Computed values

Crystal, Space group, Case, expt., Theory, Remark, Result
FeCoAl2, Fm-3m, at 15 GPa, -, DFT (PBEsol), -, "elastic stiffness coefficient c44 185.2 GPa; VRH Poisson's ratio 0.249; polycrystalline longitudinal elastic wave velocity vl 8.369 km/s; speed of sound (shear waves, polycrystal) 4.840 km/s; Debye characteristic temperature from elastic data 728.0 K"
SrZnGa2O5, C2, -, -, r2SCAN meta-GGA, -, ρ 5.370 g/cm^3; mean NN distance 1.918 angstrom; lattice parameter a 7.118 angstrom; unit-cell edge length b 10.24 angstrom; c 3.246 angstrom; conventional-cell β 103.2 degrees
CaCl2, Fm-3m, -, CaCl2 (Pnnm): formation enthalpy -190 kcal/mol, RPA@r²SCAN, doubtful: it includes the strain energy of another functional's geometry, formation energy -2.69 eV per atom
Mg2ScSn, P4/mmm, -, -, DFT-LDA, -, "elastic stiffness coefficient c13 31.23 GPa; elastic stiffness coefficient c33 114.9 GPa; elastic stiffness coefficient c44 53.62 GPa; VRH Poisson's ratio 0.206; polycrystalline longitudinal elastic wave velocity vl 5.493 km/s; speed of sound (shear waves, polycrystal) 3.342 km/s"
Y2TaNbO8, C2, -, -, HSE06 hybrid DFT, -, theoretical bandgap 5.26 eV
SnPb3SSe3, R3m, -, -, CAM-B3LYP, -, theoretical smallest direct gap 2.452 eV
SnGe3O8, R-3, -, -, DFT (PBEsol), -, volume 9.3 Å^3/atom
PdSiS3, C2/m, uniaxially strained by -1.5% along [010], -, r²SCAN+rVV10, -, energy difference ΔE with respect to the unstrained lattice 2.164 meV atom⁻¹; uniaxial tensile stress (negative in compression) -2.232 GPa
Pb3Zn2Se5, R3m, -, -, rVV10, -, lowest zone-center optical phonon frequency (negative if imaginary) 18.67 1/cm
YRh2NiB, P4/mmm, uniaxially strained by -2% along [100], -, HSE06 hybrid DFT, -, lowest zone-center optical phonon frequency (negative if imaginary) 105.8 1/cm
ZrTiNbN3, P312, -, -, r2SCAN meta-GGA, -, volume 11.1 Å^3/atom
PtSiS3, C2/m, -, -, DD-RSH-CAM, -, theoretical bandgap 3.25 eV
KLuRuH6, F-43m, -, -, DFT (PBEsol), -, average electron effective mass 0.67 mₑ
A15 Mo3Sn, Pm-3n, -, -, LAK, -, formation energy 0.10 eV per atom
Ga4N3As, P3m1, (10-10)-plane biaxial strain: +3%, -, DFT-LDA, -, density of states within about 0.2 eV of the Fermi energy 0.115 states/eV per atom
BaCu2Al, R-3m, -, -, vdW-DF3-opt2, -, density of states within about 0.2 eV of the Fermi energy 0.548 states/eV per atom; Fermi-surface average of vF 5.478 10⁵ m/s
Mo2Cr3Fe, R-3m, at 12 GPa, -, HSE06 hybrid DFT, without LO-TO splitting, highest Γ-point phonon frequency 388 1/cm
Mg2PtSn, P6_3/mmc, -, -, HSE06 hybrid DFT, -, formation energy -0.66 eV per atom
Co2NiCu3Sn6, R-3, at 16 GPa, -, N12, -, volume 15.4 Å^3/atom
ordered Al0.5Ga0.5N, P3m1, superlattice period 1 + 1, -, PET-OMat-S+D3(BJ) (machine-learned potential), -, average lattice thermal conductivity at 300 K 178.5 W/mK; basal-plane (⊥ c) lattice thermal conductivity at T = 300 K 200.2 W/mK; phonon thermal conductivity along the c-axis at 300 K 135.1 W/mK; Tr(κL)/3 at 300 K with zero isotopic mass variance 193.2 W/mK
ordered Mg0.5Cd0.5B2, Pmmm, -, -, RPA@r²SCAN, -, "energy of mixing ΔE_mix (reference states: MgB2 and CdB2, both in space group P6/mmm) 14.69 meV atom⁻¹"
PbZn3TeSe2S, Pm, -, -, MACE-MPA-0 (machine-learned potential), -, "speed of sound (shear waves, polycrystal) 1.425 km/s; Debye characteristic temperature from elastic data 158.9 K"
As4SiS8, F-43m, at 0.5 GPa, -, DFT (PBEsol), -, volume 21.3 Å^3/atom
Zn8Al, I4/mmm, -, -, SevenNet-l3i5 (machine-learned potential), -, formation energy 0.00 eV per atom